Calculated properties

1. monoclinic Ca₄PBr₅ [C2/m, no. 12], (010) surface, 8.3 Å thick layer: hybrid DFT (HSE06) calculated band gap 2.55 eV
2. rhombohedral Al₃GaBAs₅ [R3m, no. 160], (112̄0) surface, 7.8 Å thick layer: DFT (PBEsol) electron affinity 4.33 eV